Computed values

Crystal	Symmetry	Theory	Remark	Result
NaLi$_3$F$_4$	Pm$\bar{3}$m	LDA	-	average ε$_∞$ 2.017; static refractive index n(0) averaged over directions 1.420; extraordinary minus ordinary refractive index 0.000
Sc2InN3	P21/m	PBEsol	doubtful	average ε$_∞$ 9.355